First-principles data

indium(III) chloride (InCl3) (C2/m, No. 12) by vdW-DF3-opt2 => calculated smallest valence-to-conduction band separation at the same k-point 3.28 eV
orthorhombic palladium disulfide (Pbca, No. 61), at the r2SCAN geometry by PBE0 => calculated smallest valence-to-conduction band separation at the same k-point 2.70 eV
cristobalite-type boron phosphate (I-4, No. 82), at the r2SCAN geometry by HISS => calculated smallest valence-to-conduction band separation at the same k-point 10.94 eV
hemimorphite (Zn4Si2O7(OH)2·H2O) by r2SCANh => calculated smallest valence-to-conduction band separation at the same k-point 5.06 eV
BiMn2O5 (Pbam) by vdW-DF2 => calculated smallest valence-to-conduction band separation at the same k-point 0.83 eV [measured: band gap 1.2 eV (approximate value)]
silver iodide (AgI) (F-43m, No. 216) by HSE06 => calculated smallest valence-to-conduction band separation at the same k-point 2.51 eV [measured: band gap 2.8 eV (zincblende)]
YCd4O(BO3)3 (Cm, No. 8), at the r2SCAN geometry by QSGW with the vertex => calculated smallest valence-to-conduction band separation at the same k-point 5.56 eV
marcasite iron ditelluride, at the r2SCAN geometry by PBE0 => calculated smallest valence-to-conduction band separation at the same k-point 2.13 eV